Calculated properties

Q: What does ωB97M-V//ωB97X-D3(BJ) give for the formation of MoO(NH2NH)(OH)I2 from MoO2I2 and N2H4 via gas-phase addition (remark: not checked against measurements)?
A: The Δ_rH(298 K) is -50.6 kJ mol⁻¹, the reaction Gibbs free energy (T = 100 °C, p = 1 bar) is 14.8 kJ mol⁻¹, the reaction Gibbs free energy (T = 200 °C, p = 1 bar) is 32.1 kJ mol⁻¹, the reaction Gibbs free energy (T = 300 °C, p = 1 bar) is 49.1 kJ mol⁻¹ and the reaction Gibbs free energy (T = 400 °C, p = 1 bar) is 65.7 kJ mol⁻¹.

Q: What does r²SCAN-D4//ωB97X-D3(BJ) give for the gas-phase silylation TaF5 + SiH4 → Ta(SiH3)F4 + HF (remark: not checked against measurements)?
A: The Δ_rH(298 K) is 182.1 kJ mol⁻¹.

Task: estimate the PBE0-D3(BJ)//ωB97X-D3(BJ) result for the gas-phase abstraction Rh(acac)(cod) + OH → Rh(cyclo[CH2CH2CHCHCH2CHCHCH])(acac) + H2O (acac: acetylacetonate, cod: 1,5-cyclooctadiene) (remark: the same calculation in ωB97M-V missed its lab check on transition metals' reaction enthalpies).
Answer: Δ_rH(298 K) -120.3 kJ mol⁻¹

Q: What does ωB97M-V//PBE0-D3(BJ) give for the gas-phase reaction tmeda → CH3N(CH3)CH2CH2 + N(CH3)2 (tmeda: tetramethylethylenediamine) (remark: not checked against measurements)?
A: The Δ_rH(298 K) is 322.9 kJ mol⁻¹.

Task: estimate the ωB97M(2)//PBE0-D3(BJ) result for the gas-phase reaction SiCl3OH → SiCl2OH + Cl (remark: not checked against measurements).
Answer: Δ_rH(298 K) 469.8 kJ mol⁻¹

Task: estimate the r²SCAN-D4//PBE0-D3(BJ) result for the gas-phase reaction Rh(acac)3 + H2 → RhH(acac)2 + Hacac (acac: acetylacetonato) (remark: not checked against measurements).
Answer: ΔH_rxn at 298 K 78.8 kJ mol⁻¹

Q: What does PBE0-D3(BJ) give for the gas-phase reaction Al(CH3CH(CH2)CH3)2Cl → Al(CH3CH(CH2)CH3)(CH3)Cl + CH3CHCH2 (remark: not checked against measurements)?
A: The Δ_rH(298 K) is 89.9 kJ mol⁻¹ and the reaction entropy ΔS at T = 298 K and p = 1 bar is 200 J/(mol K).

Q: What does CCSD(T)//PBE0-D3(BJ) give for the gas-phase reaction GeH3(nPr) → GeH2 + C3H8 (remark: not checked against measurements)?
A: The ΔH_rxn at 298 K is 133.5 kJ mol⁻¹.